Computed values

Fe in place of Ga near the interface of amorphous SiO$_2$ atop amorphous InGaZnO$_4$ in model 2, 4.1 angstroms inside the InGaZnO$_4$ (amorphous) from interface 1 by HISS (remark: one site in one model; the glass itself may hold the carrier; the same calculation in HSE06 missed its lab check) => ε(+1/0) − E$_{VBM}$, a-InGaZnO$_4$ 0.69 eV